First-principles data

gaseous ZnBrI⁺, doublet, cation of: bromoiodozinc by ωB97X-D3(BJ) -> Zn–Br separation 2.179 Å, Zn–I separation 2.544 Å, angle subtended at Zn by Br and I 180 degrees
gaseous ZnBr2, name: zinc dibromide by ωB97X-D3(BJ) -> Zn–Br distance (center to ligand) 2.219 Å, angle Br-Zn-Br 180 degrees